Computed values

hafnium boride (HfB$_{2}$) (P6/mmm, hexagonal), carbon interstitial migration, at the highest saddle for diffusion in three dimensions, C next to 2 B and 2 Hf / DFT (r2SCAN) / minimum C-B distance: 1.58 angstrom / minimum C-Hf distance: 1.96 angstrom / distance from C to the nearest ideal B lattice site: 1.56 angstrom / C hop length: 0.88 angstrom